Calculated properties

HSE predicts that N incorporated on the O sublattice next to N incorporated on the O sublattice in MgO (charge +1, spin 1/2, about D2h symmetry, nucleus: O with 6 Mg at 1.95 to 2.14 Å, 3.16 Å from the atom with the most spin, mean of 4 alike) (remark: this charge is never the stable one) has a ¹⁷O A-tensor eigenvalue of smallest magnitude of 0.41 MHz, a ¹⁷O principal hyperfine coupling constant (middle by magnitude) of 0.77 MHz, a ¹⁷O HFC principal value A$_{ii}$ (greatest in magnitude) of 0.86 MHz and a core spin-polarisation contribution to A$_{iso}$(¹⁷O) of -0.07 MHz.
GGA-PBEsol predicts that the close-packed A-step edge (square microfacet) on the (111) face of Ni [No. 225] (no reconstruction, monolayer-high, from the (335) vicinal surface with 7.8 Å wide terraces) has a drop in ledge energy per repeat length on geometry optimization of 53 meV, a number of extra broken bonds per step period relative to the terraces (2.94 Å cutoff) of 2, a unit cell length along the step edge of 2.45 Å and a step height h of 2.00 Å.
LAK with a full core hole on r2SCAN geometries gives an O atom (neighbours Ga at 1.86 Å (which has 4 O), Ga at 1.97 Å (5 O), In at 2.06 Å (5 O)) in amorphous mixed oxide of indium, gallium and zinc in the atomic proportions 1:4:1 (quenched, defect-free, sample ID 3, 1 eV broadening applied, energy calibrant: measured ZnO peak) (remark: not checked against measurements; a learned potential made the glass) an O K-edge XANES peak height (absolute cross section, peak 1 of 2) of 1.16 Mb and an O K-edge XANES peak height (absolute cross section, 2nd of 2 peaks) of 0.43 Mb.
r2SCAN+rVV10//rev-vdW-DF2 predicts that cyclo[CH$_{2}$CH$_{2}$CH$_{2}$CH$_{2}$CH$_{2}$]* → cyclo[CH$_{2}$CH$_{2}$CH$_{2}$CH$_{2}$CH]* + H* on the Mo/Si-terminated tetragonal MoSi$_{2}$(110) surface (remark: the same calculation in rev-vdW-DF2 missed its lab check) has a transition-state energy relative to the adsorbed reactant of 1.06 eV and an E$_{TS}$ − E(gas-phase reactant) of 0.40 eV.
r²SCAN predicts that decohesion at a (111) layer of phosphorus atoms substituting for silicon in Si [No. 227] (7.8 P atoms/nm² (1 per primitive in-plane cell), charge-neutral supercell, cleaved between atomic layers 2.36 Å apart) has a cleavage stress σ at an opening of 2.2 Å (unrelaxed) of 0.58 GPa.
HSE gives Sc incorporated on the Zr sublattice next to Cl incorporated on the O sublattice in m-ZrO$_{2}$ (charge -1, spin 1/2, on the O site with 3 Zr at a mean 2.09 Å, about C1 symmetry, nucleus: O with 4 Zr at 2.11 to 2.30 Å, 2.11 Å from the atom with the most spin) a ¹⁷O A-tensor eigenvalue of smallest magnitude of 6.79 MHz, a ¹⁷O principal hyperfine coupling constant (middle by magnitude) of 9.47 MHz, a ¹⁷O HFC principal value A$_{ii}$ (greatest in magnitude) of -11.7 MHz and a core spin-polarisation contribution to A$_{iso}$(¹⁷O) of 3.00 MHz.
HSE gives Mg incorporated on the Zn sublattice next to Li incorporated on the Zn sublattice in InGaZnO$_{4}$ [No. 10] (Ga and Zn ordered in rows, charge 0, spin 1/2, about C1 symmetry, nucleus: Ga with 5 O at 1.87 to 2.11 Å, 1.91 Å from the atom with the most spin) (remark: the isotropic part lacks core polarization) a smallest-magnitude principal value of the ⁶⁹Ga hyperfine tensor of -80.1 MHz, a gallium-69 hyperfine parameter along the principal axis of second-strongest coupling of -81.7 MHz and a principal value of A(⁶⁹Ga) with the greatest magnitude of -84.3 MHz.
r2SCAN with a full core hole gives an O atom (neighbours Zn at 1.91 Å (which has 4 O), Zn at 2.00 Å (4 O), Zn at 2.01 Å (4 O), In at 2.13 Å (4 O); 2.89 Å from the defect) at an O vacancy (charge 0; the missing O was bonded to 1 In and 2 Zn; nearest metals Zn at 1.4 Å, Zn at 1.7 Å, In at 1.9 Å, Zn at 3.4 Å and Zn at 3.5 Å) in a-InZnO (In:Zn = 1:1) (remark: such values missed their lab check; a learned potential made the glass) an O K-edge absorption onset shift relative to the same atom without the defect of 0.02 eV and an O K-edge absorption centroid shift relative to the same atom without the defect of -0.04 eV.